Computed values

Task: estimate the r²SCAN on r²SCAN+rVV10 geometries result for a substrate-free HfO2 film with a thickness of 6 cation layers, cut parallel to the (001) plane of the polar Pca21 crystal ([001] polar axis, 1×2 in-plane cell, 2 × (OH⁻ added to the positive side, H⁺ to the negative side), 1 × Hf→Be substitution and 1 × O vacancy in each 52 Å² cell, dopants at mid-thickness) (remark: not checked against measurements; includes a rearrangement of a face).
Answer: solution energy (taking up wurtzite BeO and giving off monoclinic HfO2) 1.223 eV per Be